ωB97M-V//ωB97X-D3(BJ) run on gaseous InBr2(NCMe), name: (acetonitrile)dibromoindium (remark: not checked against measurements) finished: adiabatic electron affinity (the anion is in loosely held pieces) = 3.23 eV
ωB97M-V//ωB97X-D3(BJ) run on gaseous ZnMe(OH), name: hydroxo(methyl)zinc (remark: more diffuse functions might bind the anion more; the ion is at best metastable) finished: Zn 4s share of the extra electron's orbital in the relaxed anion = 29 %, C 2p share of the extra electron's orbital in the relaxed anion = 6 %, C 2s share of the extra electron's orbital in the relaxed anion = 4 %, O 2p share of the extra electron's orbital in the relaxed anion = 4 %, share of the extra electron's orbital in the relaxed anion that lies outside the free atoms' occupied shells = 52 %, root-mean-square radius of the extra electron's orbital in the relaxed anion = 3.3 Å
r²SCAN run on a-In-Zn-O (cation ratio In:Zn = 1:3), Zn atom (bonded to 3 O; to 4 O without the defect; 1.68 Å from the defect) at an O vacancy (charge 0; the missing O was bonded to 1 In and 3 Zn; nearest metals Zn at 1.7 Å, In at 1.9 Å, Zn at 1.9 Å, Zn at 2.2 Å and Zn at 3.0 Å) (remark: such values missed their lab check; a learned potential made the glass; it may ionize in a larger cell) finished: quadrupole coupling C_Q of ⁶⁷Zn = 16.8 MHz, field-gradient asymmetry η = 0.74
optB88-vdW//rev-vdW-DF2 run on surface decomposition of SiCl3N(CH3)2* to SiCl2N(CH3)2* + Cl* on the Si termination of Mo3Si(110) (remark: not checked against measurements; an adsorbed state has a lower form, perhaps behind a barrier) finished: reaction energy (each species adsorbed separately) = -1.05 eV
rev-vdW-DF2 with HSE06 band edges run on beta-silicon nitride, P replacing N, on the 6h site with 3 Si neighbours at a mean 1.74 Å, elemental reservoirs (remark: not converged with the cell's size; not checked against measurements) finished: formation energy with Fermi level in mid gap = 4.87 eV, most stable charge with Fermi level in mid gap = 0.00 e
LDA run on parallel-stacked bilayer InSe switched from AbbA BccB to AbbA CaaC by interlayer sliding, +4% in-plane biaxial strain, sites labeled bottom to top, uppercase for anions and lowercase for cations (remark: not checked against measurements) finished: lattice constant (fixed at the lone layer's with this strain) = 4.109 Å, change in the electrostatic potential step (vacuum above minus below) = -50.7 mV, switchable 2D polarization (half the magnitude of the change in the vertical dipole per area) = 0.224 pC/m, sliding barrier = 30.15 meV per unit cell, sliding barrier per area = 2.062 meV/Å², peak interlayer shear stress = 447 MPa
HSE06 on r2SCAN geometries run on aluminum nitride (space group P63mc, #186), ordered C-for-Al substitution (1 per 8 Al sites), hexagonal wurtzite, P3m1-symmetric Al7CN8 cell with no net charge, shear deformation in the (10-10)[-12-10] system, otherwise stress-free (remark: not checked against measurements; earlier instabilities weren't tested) finished: ideal shear strength (estimated at r2SCAN's peak strain) = 18.3 GPa
rev-vdW-DF2 run on Rh2Si (space group Pnma, #62) (remark: not checked against measurements) finished: harmonic free energy of formation at 200 °C = -0.699 eV/atom, harmonic free energy of formation at 300 °C = -0.700 eV/atom, harmonic free energy of formation at 400 °C = -0.702 eV/atom
PBE0-D3(BJ) run on gaseous Ni(dmp)2, dmp: 3-dimethylaminopropyl finished: Ni-C distance (centre to ligand) = 1.907 Å, Ni-N distance (centre to ligand) = 2.106 Å, intrinsic atomic orbital charge on the central Ni = 0.59 e, Bader charge on the central Ni = 0.55 e
r²SCAN run on S replacing Ni at the coincidence heterointerface of NiAl(110) and the Ta-terminated (0001) face of WC-prototype TaN, A = 1.51 nm² per solute, coincidence lattice of 13:20 surface meshes, azimuthal rotation 16.1°, TaN strained by 1.5% and -0.6% (remark: not checked against measurements; an idealized interface, with no sites tried inside the TaN; the host has moments that may be an artifact; the conductor would break within itself first) finished: free-surface segregation energy from a substitutional site in bulk NiAl (negative if bound) (solute on the NiAl fracture surface) = -3.58 eV
transition-state theory on ωB97M(2)//PBE0-D3(BJ) run on the gas-phase reaction NbCl5 + HF → NbFCl4 + HCl (remark: not checked against measurements; the barrier from the reactants' complex may be much higher) finished: log10 of the rate per molecule in s⁻¹ under 100 Pa of the co-reactant (200 °C) = 2.5, log10 of the rate per molecule in s⁻¹ under 100 Pa of the co-reactant (300 °C) = 2.6, log10 of the rate per molecule in s⁻¹ under 100 Pa of the co-reactant (400 °C) = 2.7
DD-PBE0 on HSE06 geometries run on diamond cubic silicon, In-vacancy complex (V_Si–In_Si), charge 0, spin 1/2, about C2h symmetry, nucleus: Si with 3 Si at 2.35 to 2.38 Å and 1 In at 2.86 Å, with the most spin, mean of 2 alike (remark: sensitive to the k-mesh) finished: net spin on the atom (in its Voronoi cell) = 0.177 electrons
r2SCAN+rVV10 on rescaled rev-vdW-DF2 geometries run on single Pt_Si defect 1.4 Å beneath the Si-terminated NiSi2(111) surface (remark: the same calculation in rev-vdW-DF2 missed its lab check on pure metals) finished: substitution energy (Pt taken from solid Pt, Si returned to solid Si) = -0.19 eV, segregation energy (from the like site 4.6 Å deep, negative if this site is favored) = 0.36 eV
harmonic transition-state theory on r2SCAN+rVV10//rev-vdW-DF2 run on CHNH2* → CNH2* + H* on the Si/Ti-terminated C54-TiSi2(131) surface (lattice parameters a < b < c) (remark: the same calculation in rev-vdW-DF2 missed its lab check on barriers) finished: log10 of the forward rate constant in s⁻¹ (200 °C) = 5.4, log10 of the forward rate constant in s⁻¹ (300 °C) = 6.8, log10 of the forward rate constant in s⁻¹ (400 °C) = 7.7, log10 of the backward rate constant in s⁻¹ (300 °C, per site at unit coverages) = 8.2
r²SCAN run on amorphous In-Ga-Zn oxide (In:Ga:Zn = 1:1:2), O atom (bonded to 2 Ga and 1 Zn; 3.11 Å from the defect) at an O vacancy (charge 0; the missing O was bonded to 2 Ga and 1 Zn; nearest metals Ga at 1.5 Å, Ga at 1.8 Å, Ga at 3.2 Å, Zn at 3.3 Å and Zn at 3.4 Å) (remark: not checked against measurements; a learned potential made the glass; includes a lasting rearrangement of the glass; with the core hole its sign may differ) finished: initial-state O 1s binding-energy shift (relative to its element's mean in the defect-free film) = 0.07 eV, initial-state O 1s binding-energy shift (relative to the same atom without the defect) = -0.24 eV
optB88-vdW//r2SCAN+rVV10 run on amorphous SiO2 with 4.1 OH/nm², reaction O-H* + Ru(PhEt)(Et-chd) → O-Ru(PhEt)(Et-chd·H)* (Ru(PhEt)(Et-chd) = (1-ethyl-1,4-cyclohexadiene)(ethylbenzene)ruthenium) at a full inhibitor layer of bis(dimethylamino)dimethylsilane (bound by SiMe2(NMe2)2 + H* → SiC4H12N* + C2H7N; 2.1 per nm²), less one molecule per cell,, 1.45 nm² supercell (remark: not checked against measurements; one patch of a glass that a learned potential made; the reference layer relaxed to a lower form; the slab has a lower form) finished: reaction energy (from the separated reactants to the adsorbed products) = -0.47 eV
r2SCAN+rVV10 run on free-standing Hf0.5Zr0.5O2 slab (parent phase: polar orthorhombic Pca21, orientation: (101), cation layers: 12), polarization along c, alternating Hf and Zr planes, 1×2 supercell, 1 O²⁻ moved from the negative to the positive surface per 74 Å² cell (remark: not checked against measurements) finished: surface stress along the cell's 5.04 Å edge (positive if tensile) = -1.39 N/m, surface stress perpendicular to the cell's 5.04 Å edge (positive if tensile) = 4.04 N/m, magnitude of the shear surface stress along the cell's 5.04 Å edge = 0.59 N/m
rev-vdW-DF2//r2SCAN+rVV10 run on bare Cr2O3(01-12), reaction Cr* + SiCl4(g) → [1 Si in Cr's place, with 1 Cl adsorbed]* + CrCl3(g) at a top Cr atom (originally bonded to 5 O), 1.32 nm² cell (remark: not checked against measurements) finished: reaction energy of the conversion = 0.37 eV
optB88-vdW//rev-vdW-DF2 run on Al(CH3)3 adsorbed on Al-terminated RuAl(100) precovered with 1.9 tmm per nm², 1.07 nm² cell, tmm: trimethylenemethane (remark: the same calculation in rev-vdW-DF2 missed its lab check on clean surfaces) finished: adsorption energy (negative if bound) = -1.53 eV, change in adsorption energy from the clean surface (positive if weaker) = -0.06 eV
HSE06+rVV10 on r2SCAN+rVV10 geometries run on one Mo atom on free-standing monolayer 1H-WSe2 with two Se vacancies, one in each face and as close as they can be (remark: the same calculation in r2SCAN+rVV10 missed its lab check) finished: binding energy (at its deepest site, against the free atom, positive if bound) = 3.49 eV, energy relative to the free atom (at the transition state for passing through) = -1.77 eV, energy relative to an adatom on the pristine sheet (at its deepest site) = -2.73 eV, energy relative to an adatom on the pristine sheet (at the transition state for passing through) = -1.01 eV
rev-vdW-DF2 run on vaporization of 1/2 Ga2Cl4H2(s) as GaCl2H(g), molecular crystal in the C2/c structure, primitive cell of 2 formula units (remark: this method missed its lab check on differences between like compounds; probably too high, as the crystal has no thermal expansion or disorder; a very soft mode may overstate the entropy and pressure) finished: sublimation entropy at 298 K and 1 bar = 173 J/(mol K)
ωB97M-V//ωB97X-D3(BJ) run on the gas-phase dissociation SiH2(OMe2)⁺ → SiH(OMe2)⁺ + H (remark: not checked against measurements) finished: dissociation energy at 0 K = 2.19 eV
CCSD(T)//ωB97X-D3(BJ) run on Au(CO) + Cl⁻ channel of DEA to gaseous AuCl(CO) (remark: not checked against measurements) finished: thermochemical threshold energy at 0 K = 1.08 eV
LAK on r2SCAN geometries run on amorphous In-Ga-Zn-O (In:Ga:Zn = 5:1:6), In atom (neighbours O at 2.01, 2.09, 2.12 and 2.18 Å; nearest metal Zn at 2.92 Å; 2.03 Å from the defect) at an O vacancy (charge +1; the missing O was bonded to 2 In, 1 Ga and 1 Zn; nearest metals Ga at 1.8 Å, In at 2.0 Å, Zn at 2.4 Å, In at 2.7 Å and In at 3.6 Å) (remark: not checked against measurements; a learned potential made the glass; the isotropic part lacks core polarization; this form is never the stable one in HSE06) finished: isotropic ¹¹⁵In hyperfine coupling = 625 MHz, principal ¹¹⁵In hyperfine value (smallest in size) = 573 MHz, principal ¹¹⁵In hyperfine value (middle in size) = 588 MHz, principal ¹¹⁵In hyperfine value (largest in size) = 716 MHz